{"formula": "Si vacancy near the interface of nitrided SiO2 on Si0.75Ge0.25(110) strained to Si", "case": "2.7 Å into the Si0.75Ge0.25 from interface 1, at a site bonded to 2 Ge + 2 Si", "xc": "HISS", "remark": "one site in one model; a nearby site is lower; a lower state of another sort isn't counted; the defect moves or rebonds away from this site; includes a wider rearrangement of the stack; its rebonding leaves an atom further out short of a bond; not converged with the cell's size; the same calculation in HSE06 missed its lab check", "U_eff (q = +1) [eV]": 0.60, "U_eff (q = 0) [eV]": 0.68}
{"formula": "4H-SiC", "sg": "P63mc", "case": "Mg on Si's site next to P on Si's site, 4H polytype, charge +1, spin 1, on the quasi-cubic site of Si and the quasi-cubic site of Si, about C1 symmetry, nucleus: P with 4 C at 1.75 to 1.83 Å, part of the defect, 3.79 Å from the atom with the most spin", "xc": "PBEsol on HSE06 geometries", "atomic spin population (Voronoi partitioning) [electrons]": 0.003}
{"formula": "transfer of one hydrogen atom from SiH2I2* to the surface, leaving SiHI2*, on CoSi(100) (Co/Si-terminated, 3.4 preadsorbed CO/nm²)", "case": "1.17 nm² cell", "xc": "harmonic transition-state theory on r2SCAN+rVV10//rev-vdW-DF2", "remark": "the same calculation in rev-vdW-DF2 missed its lab check on clean surfaces' barriers; the slab's lower magnetic state isn't used", "log10 of the reverse reaction rate per site in s⁻¹ at unit coverages and 300 °C": 10.5, "log10 of the probability of reaction per impinging gas molecule at 300 °C, provided the layer does not block it": 0.0}
{"formula": "α-Al2O3", "sg": "R-3c", "case": "complex formed by Ca replacing Al and Cl replacing O (CaAl–ClO), charge +2, spin 1, about C1 symmetry, nucleus: O with 3 Al at 1.88 to 1.95 Å, 1 O at 2.13 Å and 1 Ca at 2.18 Å, 5.85 Å from the atom with the most spin", "xc": "r2SCAN on HSE06 geometries", "C_Q(¹⁷O) [MHz]": -6.37, "atomic spin population (Voronoi partitioning) [electrons]": 0.418}
{"formula": "t-Hf0.5Zr0.5O2 (101) slab in vacuum (P42/nmc, 6 cation layers)", "case": "indexed on a 3.6 × 3.6 × 5.2 Å cell, Hf and Zr in alternate planes, with 2 H2O taken up on each face, doped with 2 La for Hf and 1 O vacancy per 45 Å² cell, dopants in the second cation layer at the face with the higher vacuum level before doping", "xc": "one-shot HSE06 on r2SCAN+rVV10 orbitals and geometries", "remark": "the same calculation in r2SCAN+rVV10 missed its lab check; the doped film is only metastable with the dopants in the middle", "energy of segregation from the slab's innermost layers (negative when energetically favourable) [eV per La]": -0.102}
{"formula": "SiH2I2(ads) → SiH2I(ads) + I(ads) on NiSi2(111) (Si termination, Si precoverage 15.6 nm⁻²)", "case": "1.15 nm² cell", "xc": "optB88-vdW//rev-vdW-DF2", "remark": "the same calculation in rev-vdW-DF2 missed its lab check on clean surfaces' barriers", "E_a from the adsorbed reactant [eV]": 0.41, "TS energy vs. gas-phase reactant [eV]": -0.18, "transition-state destabilisation relative to the clean surface, both energies referenced to the gas (positive = less stable) [eV]": 0.21}
{"formula": "clean (111) surface of platinum", "case": "surface Pt atom (bonded to 9 Pt, and to Si of the adsorbate; 0.2 Å above the adsorbate-free surface's top heavy atom; one of 2 alike) beside the adsorbed product of the step SiMe3* → SiMe2* + Me* (earlier: SiMe3(NMe2) dissociates at its bond to NMe2), coverage 0.94 per nm²", "xc": "r2SCAN ΔSCF on r2SCAN+rVV10 geometries", "remark": "its lab check passed, but had no case like this; the program warned about the relaxation's electronic state; the product may have lower forms", "Pt 4f7/2 core-level binding energy relative to E_F (calibrated against one experimental peak) [eV]": 71.41, "ΔBE(Pt 4f7/2) vs. the substrate peak [eV]": 0.35, "Pt 4f7/2 XPS shift due to initial-state effects, measured from the substrate's own peak [eV]": -0.10, "core-hole screening contribution to the Pt 4f7/2 BE shift relative to the substrate signal [eV]": 0.45}
{"formula": "N on O's site near the interface of SiO2 on the polar faces of GaN", "case": "1.3 Å into the amorphous SiO2 from interface 1, the Ga face, (0001), of GaN against SiO2, at a site bonded to 1 Ga + 1 Si", "xc": "TASK", "remark": "one site in one model; the same calculation in HSE06 missed its lab check", "U_eff (q = 0) [eV]": 0.68}